Simulation summary

monoclinic HfO2 (space group P21/c), La on Hf's site next to a vacancy of O, on the O site with 3 Hf neighbours at a mean 2.08 Å, net spin 1 μB at charge 0 and 0 μB at charge -1 / r2SCAN (remark: such energies were too low in their lab check) / vertical photoionization energy for electron emission from charge state -1: 1.60 eV
gas-phase reaction [Y(NH2)3]2 → 2 Y(NH2)3 / a collision-limit estimate on ωB97M(2)//PBE0-D3(BJ) (remark: not checked against measurements) / log10 k$_{∞}$ (s⁻¹), upper bound, 200 °C: -11.1 / log10 k$_{∞}$ (s⁻¹), upper bound, 300 °C: -5.6 / log10 k$_{∞}$ (s⁻¹), upper bound, 400 °C: -1.8
reaction TiClBr(g) + e⁻ → TiBr⁺(g) + Cl(g) + 2e⁻ / B2GP-PLYP-D3(BJ)//ωB97X-D3(BJ) (remark: not checked against measurements) / 0 K thermochemical threshold energy: 11.98 eV
a free-standing (110) film of 8 cation layers cut from polar orthorhombic (Pca21) Hf0.5Zr0.5O2, polar axis c, Hf and Zr in alternate planes, with 5 H2O taken up on each face per 37 Å² cell / one-shot HSE06 on r²SCAN+rVV10 orbitals and geometries (remark: not checked against measurements; some molecules are loosely bound and turn easily; sensitive to the arrangement of H) / ionisation energy change ΔIE from the bare film (bulk band-edge reference, two-face average): -0.41 eV
regular Ga-O bond near the interface of amorphous Al2O3 on β-Ga2O3(-201), 1.8 Å into the β-Ga2O3 from interface 1, total charge 0, reaction: Ga-O + H2 → Ga-H + H-O / HSE06 (remark: one path at one site in one model; the reactants have a lower arrangement; the products have a lower arrangement; not checked against measurements) / ΔE = E$_{final}$ − E$_{initial}$: 0.91 eV
Si$_{0.5}$Ge$_{0.5}$(001)-(2×1) at the Si in-plane lattice parameter (ε = −2.0%), otherwise clean, reaction BH2* → BH* + H* (decomposition of an adsorbed fragment; the group's H moves to a surface Si atom that is three or more bonds from its site, and its B atom bonds to a surface Si atom that is two bonds from its site) at the two atoms of one dimer (Si-BH2 and Si-H), cell cross-section 2.36 nm² parallel to the surface / HSE06-D3(BJ)//r²SCAN+rVV10 (remark: r2SCAN+rVV10 missed its lab check on barriers; a state with two lone dangling bonds may have a lower, spin-polarized form; one random arrangement of the alloy; the surface rearranged as it relaxed) / forward activation energy: 2.39 eV / activation energy of the reverse reaction: 2.56 eV
amorphous In-Ga oxide (In:Ga = 1:1), O atom (neighbours Ga at 1.83 Å (which has 4 O), Ga at 1.83 Å (4 O), In at 2.11 Å (6 O)), defect-free, quenched sample 1, 1 eV broadening, energy scale calibrated to ZnO's measured peak / r²SCAN with half a core hole (remark: such values missed their lab check; a learned potential made the glass) / leading-edge position of the O K-edge XAS at σ$_{abs}$ = 0.25 Mb: 532.90 eV / E$_{centroid}$ (O K-edge XAS, 528–548 eV): 539.08 eV / position of the only O K-edge absorption peak: 535.2 eV
bare, unpassivated (110) RuAl, Br atom (bonded to Si; one of 2 alike) of intact adsorbed SiBr4, adsorbate coverage of 1.00 per nm² / PBEsol ΔSCF on r²SCAN+rVV10 geometries (remark: not checked against measurements; at best metastable, as a reacted form is lower; a charge-transfer final state, so the main line may lie higher) / Br 3d5/2 XPS chemical shift referenced to Br bonded to Si in the free SiBr$_{4}$ molecule after addition of the adsorbate-free surface's work function: -1.48 eV
free pair of neutral vanadium and technetium atoms, most stable electronic state found / scalar-relativistic r²SCAN / highest occupied molecular orbital energy at a separation of 1.2 Å: -3.74 eV / highest occupied molecular orbital energy at a separation of 1.3 Å: -3.84 eV / highest occupied molecular orbital energy at a separation of 1.4 Å: -3.99 eV / highest occupied molecular orbital energy at a separation of 1.5 Å: -4.15 eV / highest occupied molecular orbital energy at a separation of 1.6 Å: -4.30 eV
gaseous GaCl, name: gallium monochloride / ωB97M-V//ωB97X-D3(BJ) / energy of the optimised cation relative to the vertically ionised molecule: -0.07 eV
gas-phase dissociative electron attachment e⁻ + MoOCl(NEtMe) → MoOCl⁻ + NEtMe / ωB97M-V//ωB97X-D3(BJ) (remark: not checked against measurements; a ground state's spin is unsure) / 0 K thermochemical threshold energy: 1.80 eV
one Cd atom on free-standing nanoporous graphene with a pore made by removing one carbon hexagon, its 6 rim atoms replaced by O / HSE06+rVV10 on r²SCAN+rVV10 geometries (remark: not checked against measurements) / E$_{b}$ for penetration through the sheet, from the landing site: 0.70 eV
monoclinic gallium oxide, point defect Si$_{\mathrm{Ga}}$, tetrahedral Ga position, defect charge +1, defect conc. 1E20/cm³, carrier–phonon scattering omitted, directional avg. / HSE06 (partly with r²SCAN force constants) + T-matrix and Boltzmann transport (remark: the same calculation in r2SCAN missed its lab check on dopants that give free carriers; the defect's scattering is probably a little low) / k$_{L}$ (T = 200 K): 22.9 W/(m·K) / k$_{L}$ (T = 400 K): 10.8 W/(m·K) / k$_{L}$ (T = 600 K): 7.17 W/(m·K)
wurtzite-type AlN with lanthanum substituted on 33.3% of the cation sites, single-domain (0001) epitaxial film, -3% biaxial strain, alloy modeled by one Al$_{32}$La$_{16}$N$_{48}$ SQS / PBEsol (remark: not checked against measurements; functionals disagree widely) / piezoelectric tensor component e$_{33}$: 0.58 C/m²
an O vacancy with added H near the interface of amorphous HfO2 on amorphous InGaZnO4, 1.0 Å into the amorphous InGaZnO4 from interface 1 / HSE06 (remark: one site in one model; includes a wider rearrangement of the stack; a lower structure may be missing; the passivant doesn't stay bonded at the defect; not checked against measurements) / E$_{reaction}$ (passivation, H$_{2}$ reservoir) at E$_{F}$ = E$_{midgap}$ of amorphous InGaZnO$_{4}$, negative for exothermic: -2.11 eV
about 10 Å of melt-quenched TaN sandwiched between fcc Al(111) contacts, lowest total energy among 3 small samples, order bottom to top, close-packed directions parallel, twinned leads / r2SCAN (remark: this method missed its lab check; a learned potential made the glass; the film is partly ordered) / W$_{sep}$,rigid at the weakest cut: 1.73 J/m² / rigid W$_{sep}$ between the lower Al and the TaN: 4.21 J/m² / rigid W$_{sep}$ at the TaN/upper Al interface: 5.46 J/m²
cleavage of adsorbed Si$_{3}$H$_{8}$ into adsorbed SiH$_{3}$SiH$_{2}$SiH$_{2}$ and one H adatom on the Si-terminated (021) face of TiSi$_{2}$ in the C49 structure (lattice constants ordered a < c < b) / harmonic transition-state theory on r²SCAN+rVV10//rev-vdW-DF2 (remark: the same calculation in rev-vdW-DF2 missed its lab check on barriers; the barrier may be too low, as DFT didn't follow the whole path) / log₁₀(k_−1/s⁻¹), reverse step, per site with θ = 1 for each reacting adsorbate, T = 300 °C: 4.7 / log10 of the reactive uptake coefficient per gas-surface collision at T = 300 °C: 0.0
low-density amorphous InGaZnO$_{4}$ (5.53 g/cm³), O atom (bonded to 2 In and 2 Zn at 1.99 to 2.13 Å), pristine structure from quench run 1 / HSE06 on r²SCAN geometries (remark: such values missed their lab check; a learned potential made the glass) / oxygen-17 quadrupolar coupling C_Q: 2.52 MHz
bare Mo(110), triethylaluminium adsorbed on a full inhibitor layer of (dimethylamino)trimethylsilane (bound by SiMe3(NMe2) → SiC5H14N* + ½ H2; 2.0 per nm²), less one molecule per cell,, 1.54 nm² cell / transition-state theory on r²SCAN+rVV10 (remark: not checked against measurements; with estimated vibrations) / Arrhenius activation energy E$_{a}$,des for desorption of the intact molecule, T = 250 °C: 2.61 eV / lg(A/s⁻¹) for desorption of the undissociated molecule, T = 250 °C: 19.9 / log10 k$_{des}$ (k$_{des}$ in s⁻¹) for desorption of the intact molecule at 150 °C: -11.3 / log10 k$_{des}$ (k$_{des}$ in s⁻¹) for desorption of the intact molecule at 250 °C: -5.3 / log10 k$_{des}$ (k$_{des}$ in s⁻¹) for desorption of the intact molecule at 350 °C: -1.3
+2 charged peroxide defect (self-trapped holes) in amorphous indium gallium zinc oxide (In:Ga:Zn = 4:1:1), on atoms within a few Å of an O site at the top of the valence band, originally bonded to Zn at 2.01 Å, Zn at 2.02 Å, In at 2.13 Å, In at 2.27 Å / HISS (remark: a learned potential made the glass; not checked against measurements, and a related check on crystals missed; one site in one model) / E$_{c}$ − ε(2+/0): 1.47 eV / ε(2+/0) − E$_{v}$: 1.51 eV
the aqueous cleavage of the Ta-O bond of TaO(OH)2-OTaO(OH)2 (a cluster model of Ta2O5) by H2SO4, 3 further explicit waters, etchant at 1 mol/L, its parts already together, a path on which the metal first binds the new group / r²SCAN-D4/SMD//B3LYP-D4 (remark: this method missed its lab check; in ωB97M-V/SMD it lies below a neighboring minimum, so is no barrier from that side; includes the metal's uptake of water; the metal may hold too few waters; forms with a further bridge, which can be much lower, were left out) / ΔG(TS3, H transfer) vs. separated reactants at 25 °C: -88.4 kJ/mol
single-silanol-terminated (101) surface of α-cristobalite SiO$_{2}$ with a hydroxyl density of 4.9 nm⁻², etch step (*NH)(*O)2SiF + H2O(g) → (*NH)(*O)SiF(OH) + *OH (H2O breaking the Si-O back bond; NH in place of one of the site's O neighbours), computational cell spanning 1.63 nm² in the surface plane / r²SCAN+rVV10 (remark: this method missed its lab check on barriers; a higher saddle may lie on the way) / activation barrier relative to the adsorbed reactants: 1.76 eV / transition-state energy relative to the separated reactants: 1.07 eV / reverse barrier height: 1.14 eV
gas-phase reaction TaCl4(OEt) → TaHCl4 + MeCHO / transition-state theory on CCSD(T)//PBE0-D3(BJ) (remark: not checked against measurements; the saddle lies below the separated products) / log10(k∞/s⁻¹) at 200 °C: -7.9 / log10(k∞/s⁻¹) at 300 °C: -4.2 / log10(k∞/s⁻¹) at 400 °C: -1.6
one V atom on free-standing pristine monolayer GaSe / RPBE on r²SCAN+rVV10 geometries (remark: the same calculation in r2SCAN+rVV10 missed its lab check) / adsorption energy at the most stable site, relative to the isolated atom (positive = bound): 2.21 eV